DFT results

HSE06 hybrid DFT predicts that a substitutional Bi impurity at the Sb site (Bi_{Sb}) (next to 1 Al and 3 In) in ordered In0.5Al0.5P0.5Sb0.5 in P3m1 (1 in 18) has a calculated width of the largest electronic gap close to EF of 0.473 eV and a calculated energy separation between the highest filled and lowest empty states of 0.473 eV.
HSE06 hybrid DFT gives a substitutional Hg impurity at the Cd site (Hg_{Cd}) in ordered RbCd0.5Zn0.5F3 in Fm-3m (1 in 4) a calculated width of the largest electronic gap close to EF of 4.633 eV and a calculated energy separation between the highest filled and lowest empty states of 4.633 eV.
HSE06 hybrid DFT predicts that a substitutional Sb impurity at the Sn site (Sb_{Sn}) in ordered Sn0.125Ge0.25Si0.625 in Amm2 (25% Sb) has a calculated width of the largest electronic gap close to EF of 0.417 eV and a calculated energy separation between the highest filled and lowest empty states of 0.000 eV.
GW (G0W0 from r²SCAN) gives V2Mg3O8 in Cmce a calculated width of the largest electronic gap close to EF of 5.963 eV and a calculated energy separation between the highest filled and lowest empty states of 5.963 eV. When V2Mg3O8 (Cmce) is measured, the optical gap is 3.85 eV (fundamental absorption boundary, optical absorption).
DSH gives a neutral vacancy on the Se sublattice (V_{Se}) in NaHSe in Ama2 (24-atom cell) a calculated width of the largest electronic gap close to EF of 5.644 eV and a calculated energy separation between the highest filled and lowest empty states of 5.644 eV.
DFT (PBEsol) gives Ga6P4AsSb in Pm a calculated width of the largest electronic gap close to EF of 0.311 eV and a calculated energy separation between the highest filled and lowest empty states of 0.311 eV.
HISS predicts that a substitutional C impurity at the N site (C_{N}) (site 6 of 8) in ZnN6 in C2 (2.08% C) (remark: doubtful: the cell isn't fully relaxed) has a calculated width of the largest electronic gap close to EF of 3.418 eV, a calculated energy separation between the highest filled and lowest empty states of 3.418 eV, a total spin moment per cell of 1 μB and a largest single-site spin moment (m_max) of 0.376 μB.
r2SCAN meta-GGA gives a neutral vacancy on the O sublattice (V_{O}) (site 2 of 2) in ScSi2TaO8 in I-4 (24-atom cell) a calculated width of the largest electronic gap close to EF of 2.070 eV and a calculated energy separation between the highest filled and lowest empty states of 2.070 eV.